{"compound": "OsAl", "space_group": "Pm3̄m", "system": "Re solute, chemical potentials bounded by the elemental phases or spontaneous vacancy formation, competing compounds not considered", "method": "PBEsol on r2SCAN geometries", "remark": "the same calculation in r2SCAN missed its lab check", "equilibrium activation energy Q for diffusion via Al vacancies in the Os-rich limit, measured from its lowest-energy site [eV]": 7.30, "equilibrium E_a for Al-vacancy-assisted diffusion from the ground-state site, Al-rich [eV]": 8.97}